First-principles data

When polar orthorhombic (Pca21) HfO2 with Sc on 6.25% of the cation sites and Ta on 6.25% of the cation sites (stress-free, one quasi-random Hf28Sc2Ta2O64 cell, uniform polarization reversal with the polar and spacer layers swapping roles) is calculated with HSE06 on r2SCAN+rVV10 geometries, the computed band gap (at the transition state) is 5.85 eV.

When O-deficient, Sc-doped monoclinic HfO₂ (P21/c), 6.25% of cation sites holding Sc and 1.56% of O sites empty for charge neutrality (clamped to the polar phase's (111) plane at 0% biaxial strain, in its own lowest orientation, one quasi-random Hf30Sc2O63 cell) is calculated with DFT (PBEsol) (remark: not checked against measurements; the monoclinic phase is strongly distorted), the computed band gap (counting any defect levels) is 3.80 eV.

When wurtzite-structure AlN containing 12.5 at.% calcium and 12.5 at.% germanium relative to total cations (stress-free, one quasi-random Al36Ca6Ge6N48 cell, uniform polarization reversal through the layered hexagonal structure) is calculated with HSE06 on r2SCAN+rVV10 geometries, the computed band gap (at the transition state) is 2.97 eV.

When wurtzite-structure AlN containing 25 at.% calcium and 25 at.% titanium relative to total cations (stress-free, one quasi-random Al24Ca12Ti12N48 cell) is calculated with DFT (r2SCAN) (remark: the same calculation in HSE06 missed its lab check), the computed band gap (counting any defect levels) is 1.65 eV.

We ran DFT (PBEsol) on sphalerite-type Al₀.₇₅Sc₀.₂₅N with In occupying 12.5% of the cation sublattice (stress-free, one quasi-random Al30Sc12In6N48 cell) (remark: the same calculation in HSE06 missed its lab check) and found that its computed band gap (counting any defect levels) is 2.80 eV.

When TiO₂ in the rutile structure with Hf occupying 1 of the Ti sites in 8 formula units ((001) film at -2% biaxial strain, space group C2/m) is calculated with r2SCAN+rVV10 (remark: not checked against measurements), the computed band gap is 2.35 eV.

When a perovskite SrTiO₃ supercell of 4 formula units with 1 Ti replaced by Sc and another 1 by Nb (lowest arrangement found, stress-free, space group P1) is calculated with HSE06 on r2SCAN+rVV10 geometries (remark: not checked against measurements), the computed band gap is 3.78 eV.

When O-deficient, Lu-doped monoclinic Hf₀.₅Zr₀.₅O₂ (P21/c), 6.25% of cation sites holding Lu and 1.56% of O sites empty for charge neutrality (clamped to the polar phase's (001) plane at +2% biaxial strain, in its own lowest orientation, one quasi-random Hf15Zr15Lu2O63 cell) is calculated with HSE06 on r2SCAN+rVV10 geometries (remark: not checked against measurements), the computed band gap (counting any defect levels) is 4.94 eV.

We ran HSE06 on r2SCAN+rVV10 geometries on wurtzite AlN with In on 8.33% of the cation sites, with the dopants filling whole columns along c (stress-free, Al44In4N48 cell, lowest unconstrained path found for polarization reversal in 48 formula units) and found that its computed band gap (at the transition state) is 4.45 eV.

We ran r2SCAN+rVV10 on Al₀.₆₇Sc₀.₃₃N (wurtzite), Y content 16.7% of cation sites ((0001) film at +2% biaxial strain, one quasi-random Al24Sc16Y8N48 cell) (remark: the same calculation in HSE06 missed its lab check) and found that its computed band gap (counting any defect levels) is 2.60 eV.

When wurtzite AlN with Y on 16.7% of the cation sites, with the dopants confined to every second basal plane (stress-free, Al40Y8N48 cell) is calculated with r2SCAN+rVV10 (remark: the same calculation in HSE06 missed its lab check), the computed band gap (counting any defect levels) is 3.51 eV.

We ran DD-PBE0 on r2SCAN+rVV10 geometries on anatase TiO2 with 2 Sc for Ti and 2 interstitial Li in 8 formula units (lowest arrangement found, stress-free, space group P-1) (remark: not checked against measurements; functionals give different space groups) and found that its computed band gap is 3.71 eV.

When ZrO₂ in the tetragonal P42/nmc structure with Sc replacing 6.25% of the cations, charge-balanced by vacancies on 1.56% of the O sites (clamped to the polar phase's (111) plane at -3% biaxial strain, in its own lowest orientation, one quasi-random Zr30Sc2O63 cell) is calculated with HSE06 on r2SCAN+rVV10 geometries (remark: not checked against measurements; the tetragonal cell is distorted, and is tetragonal only on average), the computed band gap (counting any defect levels) is 5.41 eV.

When LaAlO₃ (perovskite) ((001) film at +1% biaxial strain, space group Imma) is calculated with DD-PBE0 on r2SCAN+rVV10 geometries (remark: not checked against measurements), the computed band gap is 5.40 eV.

We ran HSE06 on r2SCAN+rVV10 geometries on HfO₂ in the monoclinic P21/c phase (clamped to the polar phase's (111) plane at -3% biaxial strain, in its own lowest orientation) (remark: not checked against measurements; the monoclinic phase is strongly distorted) and found that its computed band gap is 6.21 eV.

We ran DD-PBE0 on r2SCAN+rVV10 geometries on Ti-site-substituted SrTiO₃ in the perovskite structure (1 Zr per 4 f.u.) ((001) film clamped to the lattice of LaNiO3, space group P4) (remark: not checked against measurements; for one orientation of the dopants) and found that its computed band gap is 3.92 eV.